PBEsol gives a CsCl-type NiAl bicrystal with Ti-for-Al substitution at its Σ5 (310)[001] symmetric tilt boundary (1.29 solute atoms per nm²) (remark: not checked against measurements) a segregation energy from the same sort of site in bulk NiAl (negative if bound) (most stable site) of -0.25 eV.
HSE06 predicts that a Li substitutional on Ga in GaN (charge +1, spin 3/2, about Cs symmetry, nucleus: N with 3 Ga at 1.95 Å and 1 Li at 2.20 Å, with the most spin, mean of 3 alike) (remark: a lower, rearranged state exists; the ground state is unsure) has an isotropic ¹⁴N hyperfine coupling a of 7.92 MHz, an axial ¹⁴N hyperfine coupling b (A∥ = a + 2b) of 11.0 MHz, a quadrupole coupling eQVzz/h of ¹⁴N of 4.04 MHz, a field-gradient asymmetry η of 0.02, a net spin on the atom (in its Voronoi cell) of 0.716 electrons and a net s spin on the atom (in its PAW sphere) of 0.018 electrons.
optB88-vdW//r2SCAN+rVV10 gives Mo(CO)6 adsorbed on a full inhibitor layer of trimethylamine (bound by NMe3 → C3H8N* + ½ H2; 3.3 per nm²), less one molecule per cell, on clean (110) facet of Mo (1.54 nm² cell) (remark: not checked against measurements) a molecular adsorption energy (negative if bound) of -0.79 eV.
LDA gives wz-Al0.75Sc0.25N with Zr and compensating vacancies on 6.25% and 2.08% of the cation lattice sites, respectively ((0001) film at -3% biaxial strain, one quasi-random Al32Sc12Zr3N48 cell, single domain) (remark: not checked against measurements) an elastic constant C11 of 318 GPa, an elastic constant C12 of 181 GPa, an elastic constant C13 of 139 GPa, an elastic constant C33 of 249 GPa and an elastic constant C44 of 80 GPa.
ωB97M-V/SMD//B3LYP-D4 gives the third intermediate in the aqueous cleavage of the Si-N bond of Si(NHSiH3)(NH2)2-NH2 (a cluster model of silicon nitride) by water (3 further explicit waters, in pure water, associative path; at this point: adduct) a Si-N Wiberg bond order (bond to the leaving group) of 0.39, an intrinsic atomic orbital charge on the central Si of 1.72 e, an intrinsic atomic orbital charge on the leaving N of -0.76 e and a Si-O Wiberg bond order (new bond) of 0.86.
r2SCAN+rVV10 predicts that WCl5 adsorbed on a full inhibitor layer of (dimethylamino)trimethylsilane (bound by SiMe3(NMe2) + H* → SiC3H9* + C2H7N; 2.8 per nm²), less one molecule per cell, on amorphous SiO2 with 4.1 OH/nm² (1.45 nm² cell) (remark: not checked against measurements; one patch of a glass that a learned potential made; the slab has a lower form) has a molecular adsorption energy (negative if bound) of -0.86 eV.
LC-ωPBE-D3(BJ)/SMD//B3LYP-D4 gives the splitting of the silicon–hydrogen bond of SiH(GeH3)F–H (a cluster mimicking SiGe) by the HF2⁻ anion in water (3 further explicit waters, etchant at 1 mol/L, associative path) (remark: this method missed its lab check) a Gibbs energy of the reactant complex relative to the separated reactants (25 °C) of 30.0 kJ/mol, a Gibbs energy of the intermediate relative to the separated reactants (adduct, 25 °C) of 11.7 kJ/mol, a Gibbs energy of the second transition state relative to the separated reactants (Si-H breaks and H transfer, 25 °C) of 64.3 kJ/mol and a Gibbs energy of the product complex relative to the separated reactants (25 °C) of -86.1 kJ/mol.
PBEsol gives Zn/Hf co-substituted AlN in the layered hexagonal phase, kept flat, with cation-site fractions of 8.33% and 8.33%, respectively (stress-free, one quasi-random Al40Zn4Hf4N48 cell) (remark: not checked against measurements) an energy relative to the wurtzite phase of 153.6 meV per formula unit.
r2SCAN + SOC + Boltzmann transport with a constant mean free path predicts that Pt3O4 (Pm-3n) (r2SCAN structure) (remark: not checked against measurements) has a transverse orbital magnetoresistance Δρ/ρ (averaged over three axes, with field times mean free path at 100 T nm) of 0.78 %, a transverse orbital magnetoresistance Δρ/ρ (averaged over three axes, with field times mean free path at 1000 T nm) of 28 %, a longitudinal orbital magnetoresistance Δρ/ρ (averaged over three axes, with field times mean free path at 100 T nm) of 0.15 % and a longitudinal orbital magnetoresistance Δρ/ρ (averaged over three axes, with field times mean free path at 1000 T nm) of 3.2 %.
HSE06 on r2SCAN+rVV10 geometries gives orthorhombic Pca2₁ HfO2 ((101) film at -3% biaxial strain, uniform polarization reversal with oxygen crossing the cation planes, through Pbcm) a computed band gap (at the transition state) of 5.99 eV.
ωB97X-D3(BJ) predicts that gaseous Sn(hmds)⁺ (singlet, cation of: (bis(trimethylsilyl)amido)tin) has a Sn-N distance of 1.953 Å.
HSE06 ΔSCF on r2SCAN geometries gives an In atom (with a share of the trapped electrons; neighbours O at 2.15, 2.21, 2.24 and 2.26 Å; nearest metal Zn at 2.72 Å; 4.64 Å from the defect) at an O vacancy holding one H (charge -1; as H on metal; the missing O was bonded to 1 In, 1 Ga and 2 Zn; nearest metals Zn at 1.9 Å, Ga at 1.9 Å, In at 2.2 Å, Zn at 2.3 Å and Zn at 3.4 Å) in amorphous In-Ga-Zn-O (In:Ga:Zn = 5:1:6) (remark: not checked against measurements; a learned potential made the glass; it may ionize in a larger cell; metals trap two of the electrons, and in HSE06 such forms are almost never as stable as charge +1; without the cell's charged background, about 0.2 eV higher per unit of positive charge) a core-level In 3d binding-energy shift (relative to its element's mean in the defect-free film) of -0.75 eV.